HSE predicts that Rb3KZn2Pb2 [Pm] (on the lattice of Rb3KCd2Pb2) has a theoretical smallest direct gap of 0.698 eV. HSEsol predicts that orthorhombic Ga₂STe₂ [Imm2] has a theoretical smallest direct gap of 2.298 eV and a hole mass (harmonic mean over directions) of 0.377 m_e. GGA-PBEsol predicts that tetragonal SnGeO₄ [I4̄] has a theoretical smallest direct gap of 2.994 eV. HSE predicts that tetragonal LiSrTeF [P4/nmm] has a theoretical smallest direct gap of 3.402 eV. HSE gives PbZrO3 [P21/m] (+2.4% uniaxial strain along [010], other dimensions held) a theoretical smallest direct gap of 4.244 eV, an energy relative to the unstrained cell of 4.306 meV/atom and a uniaxial stress, positive in tension of 4.121 GPa. LDA gives monoclinic Bi₄PbSrO₈ [Cm] (on the lattice of BaSrBi4O8) a theoretical smallest direct gap of 2.292 eV. HSE06+D3 gives monoclinic C₁₂H₁₄N₂O₂Te₄ [P2₁/c] a theoretical smallest direct gap of 1.272 eV. GW (G0W0@PBEsol) predicts that tetragonal PbSrTe₂ [P4/mmm] (on the lattice of CaPbTe2) has a theoretical smallest direct gap of 1.443 eV.